First-principles data

crystal & symmetry & system & functional & remark & defect formation energy [eV] \\
\hline
triclinic Ta$_{2}$W$_{2}$S$_{7}$Te & P1 & neutral $\mathrm{V_{W}}$ (6-fold site), 24-atom supercell, elemental reference states & optB88-vdW & doubtful: it includes the strain energy of another functional's geometry & 4.71 \\
tetragonal Fr$_{2}$AgAuCl$_{6}$ & I4/mmm & neutral $\mathrm{V_{Cl}}$ (next to 1 Ag), 30-atom supercell, elemental reference states & r²SCAN+rVV10 & doubtful: it includes the strain energy of another functional's geometry & 2.06 \\
monoclinic Rb$_{2}$ThCl$_{2}$I$_{4}$ & C2/m & neutral $\mathrm{V_{Cl}}$, 36-atom supercell, elemental reference states & r2SCAN meta-GGA & - & 4.46 \\
orthorhombic Sc$_{2}$GaAl$_{2}$N$_{5}$ & Imm2 & neutral $\mathrm{Al_{Sc}}$ (site 1 of 2), 50-atom supercell, elemental reference states & PET-OMat-S (machine-learned potential) & - & 0.34 \\
hexagonal Cr$_{3}$GaC$_{2}$ & P6$_{3}$/mmc & neutral $\mathrm{Ga_{Cr}}$ (6-fold site), 48-atom supercell, elemental reference states & GGA-PBEsol & - & 3.26 \\
tetragonal Zr$_{4}$RhGa & I422 & neutral $\mathrm{O_{i}}$, 24-atom supercell, elemental reference states & TM & doubtful: it includes the strain energy of another functional's geometry & -4.50 \\
cubic RhCoZnGa & F$\bar{4}$3m & neutral $\mathrm{Ga_{Rh}}$, 32-atom supercell, elemental reference states & AM05 & doubtful: it includes the strain energy of another functional's geometry & 1.30 \\
trigonal ZrAgAl & P31m & neutral $\mathrm{V_{Ag}}$ (next to 6 Al and 3 Zr), 27-atom supercell, elemental reference states & r2SCAN meta-GGA & - & 0.95 \\
rhombohedral Sc$_{4}$Pt$_{3}$Ag & R$\bar{3}$m & neutral $\mathrm{H_{i}}$, 32-atom supercell, elemental reference states & HSE06 hybrid DFT & doubtful: it includes the strain energy of another functional's geometry & -0.02 \\
hexagonal Ti$_{4}$GaAlN$_{2}$ & P$\bar{6}$m2 & neutral $\mathrm{V_{Ti}}$ (site 2 of 2), 32-atom supercell, elemental reference states & r2SCAN meta-GGA & - & 3.37 \\
tetragonal In$_{4}$P$_{3}$As & P$\bar{4}$m2 & neutral $\mathrm{V_{P}}$ (site 1 of 2), 32-atom supercell, elemental reference states & HSE06 hybrid DFT & doubtful: it includes the strain energy of another functional's geometry & 2.89 \\
trigonal Ta$_{5}$VCN$_{5}$ & P3m1 & neutral $\mathrm{Vac_{Ta}}$ (site 2 of 5), 48-atom supercell, elemental reference states & HSE06 hybrid DFT & doubtful: it includes the strain energy of another functional's geometry & 4.29 \\
Mg8SiGe3 & Pm-3m & neutral Ge vacancy, 24-atom cell, from the pure elements & SevenNet-l3i5 (machine-learned potential) & - & 2.02 \\
hexagonal Zr$_{3}$Nb$_{2}$Ge$_{3}$ & P6$_{3}$/mcm & neutral $\mathrm{Zr_{Nb}}$, 32-atom supercell, elemental reference states & rMS-RPBEl & doubtful: it includes the strain energy of another functional's geometry & -0.30 \\
La2Au3ZnGa4 & P-4m2 & neutral H interstitial, 30-atom cell, from the pure elements & GGA-PBEsol & - & -0.17 \\
tetragonal ScMnFeB$_{2}$ & I$\bar{4}$m2 & neutral $\mathrm{N_{i}}$, 25-atom supercell, elemental reference states & PET-OMat-S (machine-learned potential) & - & -0.54 \\
orthorhombic BaSc$_{2}$HfO$_{6}$ & Pmc2$_{1}$ & neutral $\mathrm{Sc_{Ba}}$, 40-atom supercell, elemental reference states & HSE06 hybrid DFT & doubtful: it includes the strain energy of another functional's geometry & 0.71 \\
RuNi3Si8 & Fmmm & neutral Ni vacancy (site 2 of 2), 24-atom cell, from the pure elements & DFT-LDA & doubtful: it includes the strain energy of another functional's geometry & 2.52 \\
YTl2GaI6 & R3 & neutral Ga-on-Tl antisite (site 1 of 2), 30-atom cell, from the pure elements & r2SCAN meta-GGA & - & 1.00 \\
InGaN2 & Cc & neutral Ga vacancy (site 2 of 2), 32-atom cell, from the pure elements & WC & doubtful: it includes the strain energy of another functional's geometry & 7.45 \\
tetragonal Hf$_{2}$Pd$_{2}$Cu$_{2}$InGa & P$\bar{4}$m2 & neutral $\mathrm{V_{Hf}}$ (14-fold site), 32-atom supercell, elemental reference states & PET-OMat-S (machine-learned potential) & - & 1.69 \\
tetragonal MgZnO$_{2}$ & P$\bar{4}$2$_{1}$m & neutral $\mathrm{Mg_{Zn}}$ (site 1 of 2), 32-atom supercell, elemental reference states & MACE-MPA-0 (machine-learned potential) & - & -2.31 \\
B2 SmTl & - & neutral $\mathrm{V_{Sm}}$, Sm-rich environment, 32 atoms per supercell & MACE-MPA-0 (machine-learned potential) & - & 1.35 \\
tetragonal AgBGeO$_{4}$ & I$\bar{4}$ & neutral $\mathrm{V_{Ge}}$, 28-atom supercell, elemental reference states & GGA-PBEsol & doubtful & 7.36 \\
monoclinic Cd$_{2}$Hg$_{3}$Te$_{5}$ & Cm & neutral $\mathrm{Cd_{Hg}}$ (site 2 of 2), 30-atom supercell, elemental reference states & HSE06 hybrid DFT & doubtful: it includes the strain energy of another functional's geometry & -0.64 \\
tetragonal Fe$_{4}$CoAl & P4/mmm & neutral $\mathrm{V_{Fe}}$ (14-fold site), 24-atom supercell, elemental reference states & r2SCAN meta-GGA & - & 1.16 \\
tetragonal Ba$_{8}$AgAs$_{5}$ & I$\bar{4}$ & neutral $\mathrm{V_{Ba}}$ (site 2 of 2), 28-atom supercell, elemental reference states & LAK & doubtful: it includes the strain energy of another functional's geometry & 2.20 \\
rhombohedral Cd$_{2}$Zn$_{5}$S$_{6}$Te & R3m & neutral $\mathrm{Cu_{i}}$, 42-atom supercell, elemental reference states & HSE06 hybrid DFT & doubtful: it includes the strain energy of another functional's geometry & 2.47 \\
orthorhombic Ti$_{3}$Co$_{5}$ & Pbam & neutral $\mathrm{H_{i}}$, Ti-rich environment, 32 atoms per supercell & PET-OMat-S (machine-learned potential) & - & -0.04 \\
In5Ga2PSb6 & Cm & neutral Ga vacancy (site 1 of 2), 42-atom cell, from the pure elements & GGA-PBEsol & - & 2.23 \\
orthorhombic In$_{3}$Al$_{2}$N$_{5}$ & Imm2 & neutral $\mathrm{V_{In}}$ (site 2 of 2), 30-atom supercell, elemental reference states & r²SCAN+rVV10 & - & 6.40 \\
tetragonal Ca$_{2}$YCu$_{2}$ & P4/mbm & neutral $\mathrm{O_{i}}$, 30-atom supercell, elemental reference states & HSE06 hybrid DFT & doubtful: it includes the strain energy of another functional's geometry & -5.82 \\